Computed values

Task: estimate the DD-RSH-CAM result for a Ni-on-In substitution (Ni$_{\mathrm{In}}$) in InAlP$_{2}$ (P$\bar{4}$m2, #115) (remark: this charge state isn't settled).
Answer: shortest Ni–P bond length, q = 0 2.40 angstrom, displacement of Ni from the lattice site in charge state 0 0.01 angstrom, shortest Ni–P bond length, q = -1 2.42 angstrom and displacement of Ni from the lattice site in charge state -1 0.09 angstrom